## LiAg₄F₅ (space group I4, #79)
r2SCAN+rVV10 results
net moment: 0.00 μB/atom